DFT results

Crystal  Case  Functional  Remark  Result
SiO₂(101) (α-cristobalite, 4.9 single silanols/nm²)  band of the O-H stretch of OH bonded to Si (one mode per cell) at the reacting site after the step O-HfI3* + H2S → O-HfI2(SH)* + HI (earlier: HfI4 binds at O-H and loses I as HI), in-plane cell area of 1.6 nm²  rev-vdW-DF2  the product may have lower forms  bond length averaged over the stretching bonds 0.973 angstrom
bare α-Al₂O₃(0001) slab  band of the Al-O stretch of O bonded to three Al and Hf (mixed with the antisymmetric Al-O stretch of O bonded to three Al and Hf; Hf-O stretch of O bonded to three Al and Hf; one mode per cell) at the reacting site after the step HfCl4 → HfCl3* + Cl*, in-plane cell area of 1.4 nm²  r²SCAN+rVV10  other bonds also changed, which the equation doesn't show; the product may have lower forms  bond length averaged over the stretching bonds 1.853 angstrom; bond-parallel Cartesian force constant k∥ between the two bonded atoms 5.9 eV/Å²; portion of the band attributable to the stated motion 32 %
NH₂/NH-terminated β-Si₃N₄(0001) (6.0 NH₂ nm⁻², 6.0 NH nm⁻²)  band of the N-H stretch of weakly hydrogen-bonded NH2 bonded to Si (one mode per cell) at the reacting site after the step N-H* + HfI4 → N-HfI3* + HI, in-plane cell area of 1.5 nm²  DFT (PBEsol)  the product may have lower forms  bond length averaged over the stretching bonds 1.028 angstrom
a-InGaZnO₄ with 6.9 surface OH sites per nm²  band of the Ga-O stretch of O bonded to Ga and Si (the higher in wavenumber of 2 such; one mode per cell) at the reacting site after the step O-H* + O-Si(SiCl3)Cl2* → (O)2Si(SiCl3)Cl* + HCl (earlier: Si2Cl6 binds at O-H and loses Cl as HCl; SiCl3 = trichlorosilyl), in-plane cell area of 1.2 nm²  DFT (PBEsol)  one small patch, and a learned potential made the glass; another conformer than in r2SCAN+rVV10; the product may have lower forms  bond length averaged over the stretching bonds 1.806 angstrom